Computed values

Formula; Space group; Case; Method; Remark; Surface energy [J/m2]
CsNa2Bi; Fm-3m; (110) surface, 11.5 Å film; DFT-PBEsol; doubtful: the cells may differ in a second way, such as a distortion that only some of them made, so their differences needn't come from the stated change; 0.16